At the BEEF-vdW level, Sn2AuPd3Sb6 (R-3) shows a volume of 25.0 Å^3/atom.
At the MS-B86bl level, In2NiCu3Au2 (Amm2) (remark: doubtful: it includes the strain energy of another functional's geometry) shows a heat of formation of -0.06 eV per atom.
At the DFT (r2SCAN) level, Pd4Ti3 (I4/mmm) shows a volume of 15.5 Å^3/atom.
At the hybrid DFT (HSE06) level, CrNb3 (P63/mmc) shows a volume of 16.7 Å^3/atom.
According to DFT (r2SCAN), Ta4Co5 (I4/mmm) has an electronic DOS in a window of about ±0.2 eV centered on the Fermi energy of 1.019 states/eV per atom.
According to DFT (PBEsol), SnSrSb2O8 (C2/m) has a calculated minimum vertical band gap of 1.545 eV.
According to hybrid DFT (HSE06), ordered Mg0.5Cd0.5S0.75Se0.25 (Cmm2) has a calculated minimum vertical band gap of 2.865 eV and a hole effective mass (harmonic mean over directions) of 0.523 m_e.
According to optB88-vdW, Au2BaSiSe4 (I222) has a volume of 28.2 Å^3/atom.
According to DFT (r2SCAN), Al2MnFe (P4/mmm) (remark: doubtful: it relaxed to a cell whose proportions differ from the given one's by over 8%) has a heat of formation of -0.23 eV per atom.
In experiments on unstrained Se (trigonal, P3121), the hole mass is 1.4 m_e (density-of-states). According to TASK, Se (C2221) (-3% [010] uniaxial strain) has a hole effective mass (harmonic mean over directions) of 0.885 m_e.
At the BEEF-vdW level, MoWTaS6 (Cm) (remark: doubtful: it includes the strain energy of another functional's geometry) shows a heat of formation of -0.93 eV per atom.
According to DFT (LDA), C16H10ZnN4O2 (P-1) (remark: doubtful) has an average electron effective mass of 4.48 m_e.
According to HISS, SnNiMn (P63/mmc) (at the lattice parameters of MnNiGe) has a total magnetic moment per atom of 1.33 μB/atom.
At the PET-OMAD-S (machine-learned potential) level, ZnRb2GeSe4 (P4/nbm) shows a Hill-averaged shear modulus GH of 15.58 GPa, an isotropic Young's modulus in the Voigt–Reuss–Hill (VRH) scheme of 38.19 GPa, a maximum phonon frequency at Γ (simulation cell) of 276.3 cm-1, a ΔE vs. I-42m order of 7.301 meV/atom, a Poisson's ratio (Voigt–Reuss–Hill average) of 0.225 and an aggregate compressional wave velocity VP of 3.038 km/s.
At the DFT (r2SCAN) level, NiIr2Ru5 (R-3m) shows a heat of formation of 0.40 eV per atom.
According to PET-OMat-S (machine-learned potential), AgPAsN (I212121) has a heat of formation of 0.11 eV per atom.
According to HSE06+D3(BJ), C5H4N2O3S2 (P-1) (ε_biax = -2.4% in the (001) plane) has a calculated band gap of 3.03 eV.
According to MACE-MPA-0 (machine-learned potential), Hf3NbO8 (Cmmm) (+2% uniaxial strain along [001], other dimensions held) has a total energy per atom referenced to zero strain of 5.263 meV/atom and a σ_uniaxial (tensile > 0) of 7.514 GPa.
According to PET-OMat-S (machine-learned potential), Zr3Co2Ga3 (P-62m) has a bulk elastic modulus of 121 GPa.
According to hybrid DFT (HSE06), ZnMnCa2O2SeS (P3m1) has a volume of 18.7 Å^3/atom.
According to PBEsol+DMFT, CrLaN2 (P3121) has a largest persistent d-electron local moment in the paramagnet of 0.642 μB, a largest instantaneous d-shell magnetic moment of 2.025 μB and a m*/m_band of 1.547.
According to hybrid DFT (HSE06), NbTlBa2O6 (R-3) ([0001] axis strained by +1.6%, remaining dimensions unchanged) has a calculated band gap of 3.59 eV.
At the SevenNet-l3i5 (machine-learned potential) level, Ga2In3Na3N6 (P-6) shows a bulk elastic modulus of 64 GPa.
At the DFT (r2SCAN) level, MoCrAs2 (Pmc21) (external pressure of 8 GPa) shows an electronic DOS in a window of about ±0.2 eV centered on the Fermi energy of 0.667 states/eV per atom.